Within HSE06@PBE, an ultrathin sheet of gallium monoselenide (biaxially strained in-plane by -0.8%) is found to have a calculated widest gap near the Fermi level of 3.167 eV and a calculated gap between filled and empty levels of 3.167 eV. C2O6Ti in C222 was studied in PBE (remark: doubtful), where its hole mass (harmonic mean over directions) equals 2.188 m_e.